First-principles data

In4Te2SeS in Pm by PBE+D3(BJ) -> mean spacing of the layers 8.379 Å
ZrSe3 in P21/m by PBE+D3(BJ) -> mean spacing of the layers 9.270 Å